compound, method, remark, "d(C_ads–Rh_surf), shortest [angstrom]", "d(O_ads–Rh_surf), shortest [angstrom]", "d(Si_ads–Rh_surf), shortest [angstrom]", longest C-C bond length in the adsorbate [angstrom], longest C-O bond length in the adsorbate [angstrom], length of the O–Si bond in the adsorbed state [angstrom]
SiH2OC(CH3)(CHC(CH3)(O)) on Rh(100), rev-vdW-DF2, "some starts fell apart, so it may be short-lived", 2.10, 2.01, 2.32, 1.51, 1.40, 1.77